Calculated properties

ordered ZnS₀.₈Se₀.₂ (space group #119) ((001) in-plane biaxial strain of -1.2%) was studied in r2SCAN, where its electron band mass equals 0.18 m_0.
Within AM05, Al4As3P (space group P3m1) is found to have an electron band mass of 0.36 m_0.
HfO₈TiZr₂ (space group #21) was studied in rev-vdW-DF2, where its electron band mass equals 0.84 m_0.
ordered Sn₀.₅Si₀.₅O₂ (space group #4) was studied in PBE, where its electron band mass equals 0.59 m_0.
AlGa₂N₃ (space group #156) was studied in PBEsol, where its electron band mass equals 0.20 m_0.
SnGe2Si3N8 (space group C2) (+2% biaxial strain in the (001) plane) was studied in mBJ, where its electron band mass equals 0.32 m_0.
AsAuBrSb (space group #160) was studied in PBE+D3(BJ), where its electron band mass equals 0.39 m_0.
Within r2SCAN, OsSb₂ (space group #58) (uniaxial strain ε = -2% along [100]) is found to have an electron band mass of 0.75 m_0.
Within r2SCAN, NbO₄Y (space group #119) (remark: doubtful) is found to have an electron band mass of 0.51 m_0.
Within PBEsol, rock-salt ClK is found to have an electron band mass of 0.44 m_0. As measured, it has an electron mass of 0.922 m_e (polaron mass, low temperature, cyclotron resonance).
Within PBEsol+D3, MgS (space group #186) is found to have an electron band mass of 0.25 m_0.
I₆LiNaO₁₆ (space group #81) ((100) in-plane biaxial strain of +1.6%) was studied in PBE (remark: doubtful: the cells may differ in a second way, such as a distortion that only some of them made, so their differences needn't come from the stated change), where its electron band mass equals 1.32 m_0.
Within PBE+D3(BJ), SSeSn (space group #156) (at the lattice parameters of GeSSe) (remark: doubtful: the gap is so narrow that the bands may be inverted) is found to have an electron band mass of 0.24 m_0.
O₂Ti (space group #154) ((0001) in-plane biaxial strain of +0.75%) was studied in GFN1-xTB (tight binding), where its electron band mass equals 1.99 m_0. As measured, unstrained O2Ti (anatase, I41/amd) has an electron mass of 1 m_e (smallest effective mass, slightly oxygen-deficient).
A two-dimensional crystal of GaSe (at the lattice parameters of GaTe) was studied in PBE+D3, where its electron band mass equals 0.21 m_0.
In7AlP2As6 (space group Pm) (at 4 GPa) was studied in PBE (remark: doubtful: the gap is so narrow that the bands may be inverted), where its electron band mass equals 0.02 m_0.
Within rev-vdW-DF2, PtS₄Zr (space group #10) ((100) in-plane biaxial strain of -3%) (remark: doubtful) is found to have an electron band mass of 0.65 m_0.
cubic perovskite AlO₃Y was studied in r2SCAN, where its electron band mass equals 0.47 m_0.
BO₃Y (space group #221) was studied in LDA, where its electron band mass equals 0.55 m_0.
Within PBEsol, BaSnN2C2S2Cl2 (space group Pm) is found to have an electron band mass of 0.87 m_0.
Within WC, cubic HfO2 (space group Fm-3m) (at 3 GPa) is found to have an electron band mass of 0.78 m_0.
quartz-type GeO₂ was studied in r2SCAN, where its electron band mass equals 0.41 m_0.
B₂BaO₆Zr (space group #148) ((0001) in-plane biaxial strain of +2%) was studied in optB88-vdW, where its electron band mass equals 1.05 m_0.
Within BLYP, BiHfKO₆Sr (space group #216) ((111) in-plane biaxial strain of +1.5%) (remark: doubtful) is found to have an electron band mass of 0.36 m_0.